DFT results

We ran r2SCAN + Landauer transport on Al at the Σ3 (112) symmetric tilt boundary with a [11̄0] tilt axis in fcc iridium (substituted for Ir, areal solute concentration 2.76 atoms/nm²) (remark: this method missed its lab check on pure metals' clean boundaries; may not be converged) and found that its additional specific resistance due to the solute is 0.149 fΩ m², its specific resistance (resistance × area) is 0.724 fΩ m², its R̄ is 59.1 % and its conductance per area from the Landauer formula is 0.8169 ×10¹⁵ S/m².
When an O atom (bonded to 2 Ga and 2 Zn at 1.87 to 2.01 Å) in amorphous ternary oxide containing gallium and zinc in a mole ratio of 1 to 2 (defect-free quenched configuration #2) is calculated with r2SCAN with semicore states (remark: such values missed their lab check; a learned potential made the glass), the NQCC C_Q for ¹⁷O is 2.44 MHz.
We ran PBE0-D3(BJ)/SMD//B3LYP-D4 on the aqueous cleavage of the Si-Cl bond of Si(OSiH3)3-Cl (a cluster model of SiO2 with leftover Cl) by water (helped by HF) (3 added explicit waters, c(etchant) = 1 mol/L, along the associative path) (remark: this method missed its lab check) and found that its G_rel of the reactant complex (RC) at 25 °C, with the infinitely separated reactants set to zero is 34.2 kJ/mol, its Gibbs free energy of the first transition state (Si-O bond formation) relative to the separated reactants at 25 °C is 62.6 kJ/mol, its Gibbs free energy change for forming the intermediate adduct from the separated reactants at 25 °C is 54.1 kJ/mol and its ΔG_PC relative to isolated reactants (T = 25 °C) is -5.5 kJ/mol.
We ran RPBE ΔSCF on r2SCAN+rVV10 geometries on an N atom (in C3H9AlN; bonded to 3 C and Al) of reacted AlH3(NMe3) (split into C3H11AlN (on O and Ru) and H (on Ru)) on (2×2)-O_hcp/Ru(0001) at θ_O = 0.25 (adsorption density 0.99 nm⁻²) (remark: not checked against measurements; other products may be lower; the hole is probably overscreened in this small cell) and found that its core-level N 1s binding-energy shift (relative to N bonded to 3 C and Al in gaseous AlH3(NMe3), after adding the adsorbate-free surface's work function) is 0.28 eV.
We ran transition-state theory with Eckart tunneling on r2SCAN-D4//ωB97X-D3(BJ) on the gas-phase oxygen transfer Pt(CH3)2(cod) + N2O → PtO(CH3)2(cod) + N2 (cod: 1,5-cyclooctadiene) (remark: the same calculation in ωB97M-V missed its lab check on rates) and found that its log10 of the bimolecular rate constant in cm³/(molecule·s) at 100 °C (high-pressure limit) is -38.6, its log10 of the bimolecular rate constant in cm³/(molecule·s) at 200 °C (high-pressure limit) is -33.1, its log10 of the bimolecular rate constant in cm³/(molecule·s) at 300 °C (high-pressure limit) is -29.5 and its log10 of the bimolecular rate constant in cm³/(molecule·s) at 400 °C (high-pressure limit) is -27.0.
When oxygen vacancy (V_O) close to the interface between amorphous HfO₂ and amorphous In₃GaZn₂O₈ (z = 2.9 Å into a-In₃GaZn₂O₈ (z = 0 at interface 1), bonding neighbors: 2 Ga, 2 In) is calculated with TASK (remark: one site in one model; shallow levels aren't counted; includes a wider rearrangement of the stack; a lower structure may be missing), the equilibrium charge state for E_F = E_VBM of a-In₃GaZn₂O₈ is 2 e and the stable charge state with the Fermi level at the conduction band minimum of a-In₃GaZn₂O₈ is 0.00 e.
We ran PBE0-D3(BJ)//ωB97X-D3(BJ) on the gas-phase dissociative ionization e⁻ + SiF2(NEtMe) → SiF2 + NEtMe⁺ (rearranged) + 2 e⁻ (remark: not checked against measurements) and found that its thermodynamic threshold energy at 0 K is 7.37 eV.
We ran r2SCAN (VASP) on Ti on Si's site at the stacking fault (4,1) on (0001) in SiC (space group P63mc) (4H polytype, Zhdanov numbers counted towards the Si face, charge 0) and found that its Q_Bader(Ti), site nearest the fault plane is 1.8 e, its distance from Ti on the site closest to the fault plane to its nearest C neighbor is 1.997 Å, its distance of the Ti atom from its nominal position when occupying the site nearest the fault plane is 0.00 Å, its Bader charge on Ti in the bulk-like region far from the fault is 1.8 e, its distance from Ti to its nearest C neighbor in the bulk-like region far from the fault is 2.000 Å and its Ti off-site displacement (far from the fault plane) is 0.05 Å.
When gaseous Et2S2 (name: diethyl disulfide) is calculated with ωB97M-V//ωB97X-D3(BJ) (remark: not checked against measurements), the vertical photodetachment energy of the anion is 1.90 eV.
We ran HSE06-D3(BJ)//r2SCAN+rVV10 on the etch step (*O)2SiF(OH) + HCl(g) → (*O)SiClF(OH) + *OH (HCl breaking the Si-O back bond) on a-SiO₂ with 4.1 OH/nm² (bonded neighbors of one Si in the initial state: F (1.59 Å), O (1.59 Å), O (1.61 Å), O (1.63 Å), lateral cell area 1.45 nm²) (remark: not checked against measurements; one patch of a glass that a learned potential made; one site of one small amorphous model; the reference surface relaxed to a lower form; the surface is metastable, as it has a lower form) and found that its pre-reaction adsorption energy, negative for a bound state is -0.49 eV, its E(product) − E(separated reactants) is 0.35 eV and its ΔE (separated reactants → product, best site) is -0.13 eV.
When one impact of a neutral 50 eV Ar atom on bare Si(100), with buckled dimers (p(2×2)) (incident along the normal, aimed at a point 0.1 Å from the highest Si atom, on a line that passes 0.10 Å from Si at the top and 1.82 Å from Si 1.4 Å below the top, slab at 0 K, depths below the host's highest atom, negative above it) is calculated with r2SCAN molecular dynamics (remark: one trajectory, not a mean), the projectile kinetic energy E_k at time 33.1 fs is 1.27 eV, the projectile kinetic energy E_k at time 65.4 fs is 0.54 eV, the projectile kinetic energy E_k at time 148.3 fs is 0.35 eV, the projectile kinetic energy E_k at time 226.3 fs is 0.78 eV, the projectile kinetic energy E_k at time 283.3 fs is 1.15 eV and the projectile kinetic energy E_k at time 337.3 fs is 1.18 eV.
We ran PBEsol on r2SCAN geometries on As on N's site at the I2 stacking fault on (0001) in GaN (space group P63mc) (charge 0) (remark: not checked against measurements) and found that its ΔE_seg (site adjacent to the fault plane, nearest position, negative = segregation favored) is -0.082 eV.
When the reaction TaCp(NH)(CO)* → TaCpN(CO)* + H* on N-terminated ε-TaN(10-11) is calculated with RPBE//rev-vdW-DF2 (remark: this method puts whole depositions too far uphill), the reaction energy with each species adsorbed separately is -0.32 eV.
When oxygen vacancy (V_O) close to the interface between amorphous Al₂O₃ and amorphous SiO₂ (a-SiO₂ side, 5.9 Å from interface 1, site with 2 Si nearest neighbors, Fermi level at the valence band maximum of a-Al₂O₃, O₂ molecule reference) is calculated with HSE (remark: one site in one model; not converged with the cell's size; not checked against measurements), the formation energy for a defect charge of +2 is 1.55 eV, the formation energy for a defect charge of +1 is 3.91 eV, the formation energy for a defect charge of -1 is 11.88 eV and the formation energy for a defect charge of -2 is 17.96 eV.
We ran harmonic transition-state theory on RPBE//rev-vdW-DF2 on chlorine transfer from adsorbed SiCl₂I₂ to the Si-terminated TiSi(210) surface (b < c < a setting) to form adsorbed SiClI₂ (remark: it probably has a faster way to split; no saddle was found on the path) and found that its log10 of the reverse reaction rate per site in s⁻¹ at unit coverages and 300 °C is 4.0 and its log10 γ at 300 °C, γ = reaction probability per gas-surface collision is -0.7.
When a Ga atom (with a share of the trapped electrons; neighbours O at 1.85, 1.91 and 1.95 Å; nearest metal Ga at 2.37 Å; 1.92 Å from the defect) at an O vacancy (charge 0; the missing O was bonded to 3 Ga; nearest metals Ga at 1.7 Å, Ga at 1.9 Å, Ga at 2.4 Å, Ga at 2.8 Å and Zn at 3.3 Å) in amorphous InGaZnO₄ quenched at 3 K/ps is calculated with LAK ΔSCF on r2SCAN geometries (remark: not checked against measurements; a learned potential made the glass), the Ga 2p binding energy relative to the average for gallium in the defect-free film is -0.20 eV.
We ran HSE on interstitial C in β-Si3N4 (space group P63/m) (net spin 1 μB at charge +1 and 2 μB at charge 0, in a metastable form at charge +1) (remark: one vibration describes it poorly; from an extrapolated curve; such values missed their lab check) and found that its mean number of phonons emitted (Huang–Rhys factor) on relaxing in charge state +1 from the charge 0 geometry is 17.
When Al(acac)(CH3) adsorbed on Al-terminated RuAl(100) (acac: acetylacetonate) is calculated with rev-vdW-DF2 (remark: this method missed its lab check), the E_f (vs. Al(s), CH₄(g), H₂O(g), H₂(g)) is 1.93 eV.
When the reaction AlH(N(CH3)2)* → Al(N(CH3)2)* + H* on Al-terminated γ-TiAl(110) is calculated with rev-vdW-DF2 (remark: this method missed its lab check; no saddle, as the path falls straight to the products), the peak energy of the proposed reaction pathway with respect to the adsorbed reactant is 0.25 eV.
When a single Ru adatom on Mo(110) with 0.25 ML Au substituted into the top layer is calculated with transition-state theory on r2SCAN+rVV10 (remark: not checked against measurements; the added element's arrangement is assumed), the k_hop per path along the easiest direction (T = 25 °C) is 4.8e-13 s⁻¹, the k_hop per path along the easiest direction (T = 100 °C) is 4.3e-08 s⁻¹, the k_hop per path along the easiest direction (T = 250 °C) is 0.019 s⁻¹ and the k_hop per path along the easiest direction (T = 400 °C) is 25 s⁻¹.
When an O₂_i molecule in a-In-Ga-Zn-O at an In:Ga:Zn atomic ratio of 3:1:1 (site: beside a void, form at q = 0: triplet O₂, metal bonds: none on either O, E_C − E_F = 0 eV, reference: O₂(g)) is calculated with r²SCAN (remark: a learned potential made the glass; not checked against measurements, and a related check on crystals missed; without dispersion; one site in one model), the energy of formation for charge state 0 is 0.01 eV, the energy of formation for charge state -1 is -0.28 eV and the energy of formation for charge state -2 is -0.11 eV.
When wurtzite Ga₀.₇₅Sc₀.₂₅N with 2.08% Y on the cation sublattice (σ = 0, monodomain, single SQS configuration, Ga₃₅Sc₁₂YN₄₈) is calculated with HSE (remark: the same calculation in r2SCAN+rVV10 missed its lab check), the piezoelectric strain coefficient d33 is 9.1 pm/V, the piezoelectric strain coefficient d31 is -3.6 pm/V, the piezoelectric strain coefficient d15 is -3.3 pm/V and the substrate-clamped piezoelectric response d33,f along c is 5.84 pm/V.
We ran r2SCAN-D4//ωB97X-D3(BJ) on dissociative electron attachment to gas-phase AlH₂Cl yielding H⁻ and AlHCl (remark: not checked against measurements) and found that its thermodynamic threshold energy at 0 K is 2.70 eV.
We ran r2SCAN+rVV10 on AlMe2Cl adsorbed on bare amorphous Al2O3 (coverage 0.90 × 10¹⁴ cm⁻², molecular state) (remark: one small patch, and a learned potential made the glass; at best metastable, as a reacted form is lower in r2SCAN+rVV10) and found that its shortest Cl-Al bond length between adsorbate and surface is 2.25 Å, its shortest Al-O bond length between adsorbate and surface is 1.81 Å, its maximum adsorption-induced Al–Cl bond length change is 0.299 Å and its maximum adsorption-induced Al–C bond length change is 0.015 Å.
When a C atom (in CO2; bonded to 2 O, and to O of the surface) of reacted CO2 (turned into CHO3 (with OH from the slab, on Hf)) on (1̄11)-oriented monoclinic HfO₂ after surface hydroxylation (2.3 × 10¹⁴ terminal and 2.3 × 10¹⁴ bridging OH groups/cm²) (adsorption density 0.76 nm⁻²) is calculated with PBEsol ΔSCF on r2SCAN+rVV10 geometries (remark: its lab check passed, but had no case like this; other products may be lower; less sure, as electrons probably drifted into a level that the hole pulls down), the C 1s BE (vs. E_vac of the adsorbate-free surface, one-point calibration to experiment) is 295.07 eV.
When the gas-phase reaction Al(Me-amd)3 + H2O → Al(OH)(Me-amd)2 + HMe-amd (Me-amd: N,N'-dimethylacetamidinato) is calculated with PBE0-D3(BJ) (remark: not checked against measurements), the ΔrH(298 K) is 9.1 kJ/mol and the reaction entropy at a temperature of 298 K and a pressure of 1 bar is 38 J/(mol K).
When gaseous GaCl2(iPr-amd) (iPr-amd: N,N'-diisopropylacetamidinato) is calculated with PBE0-D3(BJ), the electric dipole moment is 6.35 D, the HOMO energy, E_HOMO is -6.73 eV, the theoretical E_LUMO − E_HOMO is 6.20 eV, the E_ZPE is 649.9 kJ/mol, the S°_298 is 568 J/(mol K) and the harmonic wavenumber of the strongest infrared band is 1575 1/cm.
We ran PBEsol on r2SCAN geometries on W migration by the vacancy mechanism in W (space group Im-3m) (self-diffusion) and found that its activation energy for diffusion including vacancy formation, thermal equilibrium vacancies is 5.18 eV.
When Ni on the Al site at the (101)[010] symmetric tilt grain boundary of θ-CuAl₂ (1.08 solute atoms/nm²) is calculated with PBEsol + Landauer transport (remark: the same calculation in r2SCAN missed its lab check on pure metals' clean boundaries; a lower structure of the clean boundary exists; may not be converged), the additional specific resistance due to the solute is -0.039 fΩ m², the specific resistance (resistance × area) is 0.598 fΩ m², the R̄ is 37.7 % and the conductance per area from the Landauer formula is 0.6302 ×10¹⁵ S/m².
When an unsupported nanowire of diameter 0.47 nm with its axis along [111], made of silver (space group Fm3̄m, cubic) (7-atom repeat unit) is calculated with r²SCAN (remark: magnetic here, unlike the bulk, perhaps spuriously; another spin state competes), the Fermi-level DOS per atom is 0.584 states/(eV atom).
When m-phase HfO₂ (P21/c) containing scandium at 12.5% and niobium at 12.5% of all cations (cell and ions relaxed to zero stress, single Hf₂₄Sc₄Nb₄O₆₄ SQS cell) is calculated with HSE (remark: not checked against measurements), the theoretical band gap (counting any defect levels) is 4.41 eV.
We ran harmonic transition-state theory on RPBE//rev-vdW-DF2 on the surface reaction CH₂NH₂(a) → CH₂(a) + NH₂(a) over Ni-terminated Ni₂Si(100) (δ phase, axes b < a < c) and found that its log10 of the forward rate coefficient in s⁻¹ at 200 °C is 2.3, its log10 of the forward rate coefficient in s⁻¹ at 300 °C is 4.3, its log10 of the forward rate coefficient in s⁻¹ at 400 °C is 5.7 and its log10 of the reverse reaction rate per site in s⁻¹ at unit coverages and 300 °C is 2.0.